Calculated properties

crystal & space group & system & method & remark & result \\
\hline
KDyS2 & R-3m & P on S's site & r²SCAN, against HSE06's band edges & 4f levels left out & E$_C$ − E$_D$ 2.50 eV; E$_A$ − E$_V$ of the dopant 1.31 eV; ionization energy of the deepest defect level, measured from the nearer band edge 1.31 eV \\
BaCaSn2 & Pmmn & - & r2SCAN meta-GGA & - & compression modulus 33 GPa \\
BeTe & P63mc & (11-20) surface & r2SCAN meta-GGA & - & surface energy 0.42 J/m2 \\
Al14 Pd32 Ta3 Zr9 & Cmm2, #35 & - & r2SCAN meta-GGA & - & density 9.27 g/cm^3; energy above the convex hull of competing phases 44 meV per atom; cohesion energy 5.22 eV per atom; DOS at E$_F$ 0.42 per eV per atom \\
Ni6ZnGa5 & P6/mmm & - & r2SCAN meta-GGA & - & E$_{form}$ -0.34 eV per atom \\
Mg12TeS11 & Pmmm & (120) surface & r2SCAN meta-GGA & - & surface energy 0.52 J/m2 \\
Hg2 In1 Li1 S4 & Pmn2$_1$, #31 & - & r²SCAN+rVV10 & - & E$_{form}$ -0.66 eV per atom \\
Lu3Ni2 & C2/m & - & r2SCAN meta-GGA & the magnetic order is undecided & total magnetic moment per atom 0.05 μB per atom \\
Bi3 Cs1 Sn1 Ti3 & R$\bar{3}$m, #166 & - & r²SCAN+rVV10 & - & G-modulus 18 GPa; Young's modulus 48 GPa \\
ordered Cd$_{0.2}$Zn$_{0.8}$Te & P3m1, #156 & - & r²SCAN+rVV10 & - & density 5.73 g/cm^3; energy above the convex hull of competing phases 18 meV per atom; cohesion energy 2.57 eV per atom \\
Cl1 Ga1 S2 Zn1 & P$\bar{3}$m1, #164 & - & r²SCAN+rVV10 & - & density 3.51 g/cm^3; energy above the convex hull of competing phases 170 meV per atom; cohesion energy 3.32 eV per atom \\
boron subarsenide (B$_6$As) & - & H$_{i}$ & r²SCAN+rVV10, against HSE06's band edges & - & E$_C$ − E$_D$ 0.64 eV; acceptor energy level E$_A$ measured from the top of the valence band 2.76 eV; ionization energy of the deepest defect level, measured from the nearer band edge 0.64 eV; defect formation energy of interstitial hydrogen in the +1 charge state for E$_F$ at the top of the valence band 0.14 eV \\
Ge16 Li1 Mg15 S1 Sb31 & P1, #1 & - & HSEsol & - & density 4.60 g/cm^3; energy above the convex hull of competing phases 123 meV per atom \\
ordered Hf$_{0.5}$Ti$_{0.5}$Fe & Fm$\bar{3}$m, #225 & - & r2SCAN meta-GGA & - & E$_{form}$ -0.14 eV per atom \\
ordered Mg$_{0.5}$Zn$_{0.5}$O & P4/nmm, #129 & - & a fit to the RPA's screening (on r²SCAN's bands) & - & range-separation parameter μ 1.47 Å⁻¹ \\
Pb3Cd2S3F4 & C2 & - & r2SCAN meta-GGA & - & G-modulus 20 GPa; Young's modulus 51 GPa \\
Al2 Co3 Rh3 & P4/mmm, #123 & - & r2SCAN meta-GGA & - & volume per atom 12.5 A^3/atom \\
Co5 Si1 & P6$_3$/mmc, #194 & H$_{i}$ & r2SCAN meta-GGA & - & H binding energy (one added atom) -0.09 eV; volume change on inserting one H atom 1.8 Å3; M$_{tot}$(host cell + one H atom) − M$_{tot}$(host cell) -0.40 μB; decrease in total magnetic moment on adding one H atom 0.40 μB \\
La1 Nb3 O9 & Pnma, #62 & - & r2SCAN meta-GGA & - & G-modulus 92 GPa; Young's modulus 236 GPa \\
B32 I1 Li8 Ti12 & R$\bar{3}$m, #166 & - & r2SCAN meta-GGA & - & total magnetic moment per atom 0.00 μB per atom \\
B4 Fe4 K1 & P4$_2$/n, #86 & - & r2SCAN meta-GGA & - & G-modulus 107 GPa; Young's modulus 257 GPa \\
Ba1 Ga2 N4 Zn2 & P4$_2$/m, #84 & - & DFT (PBEsol) & - & G-modulus 69 GPa; Young's modulus 178 GPa \\
CaSiTeO6 & P-6c2 & - & HSE06 hybrid DFT & - & theoretical electronic band gap 5.35 eV \\
Be2 Li5 Mo8 N32 Si14 & P$\bar{3}$m1, #164 & - & r²SCAN+rVV10 & - & theoretical electronic band gap 0.00 eV \\
Bi1 Ru1 S1 & Pbca, #61 & - & r2SCAN meta-GGA & - & E$_{form}$ -0.36 eV per atom \\
Cs2GeCl4 & Pnma & no spin & r²SCAN+rVV10 & - & density 3.39 g/cm^3; cohesion energy 3.35 eV per atom \\
MgTiV2O8 & C2/m & - & HSE06 hybrid DFT & - & theoretical electronic band gap 3.89 eV \\
Bi6 Co5 Zr6 & P$\bar{4}$m2, #115 & - & r2SCAN meta-GGA & - & volume per atom 20.7 A^3/atom \\
Bi1 Te2 Zr1 & P2$_1$/m, #11 & - & r²SCAN+rVV10 & - & total magnetic moment per atom 0.00 μB per atom \\
Ag1 Bi1 P2 S6 & P2$_1$, #4 & (100) slab & r²SCAN+rVV10 & - & surface energy 0.29 J/m2 \\
Ca5 In2 Ir1 & I4/mcm, #140 & - & r2SCAN meta-GGA & - & lowest zone-center optical phonon frequency -41 cm-1; highest Γ-point phonon frequency without LO–TO splitting 270 cm-1 \\
LiTaO$_3$ (lithium tantalate) & Pnma, #62 & (021) slab & r2SCAN meta-GGA & - & surface energy 0.81 J/m2 \\